When TaRuAs (F4̄3m, #216) is calculated with DFT-PBEsol, the frequency of the lowest Γ-point optical mode (negative values denote imaginary frequencies) is 180.7 cm⁻¹ and the birefringence (ne − no) is 0.000.
When AgAl₅ (P6̄2m, #189) is calculated with DFT-PBEsol, the frequency of the lowest Γ-point optical mode (negative values denote imaginary frequencies) is 86.06 cm⁻¹.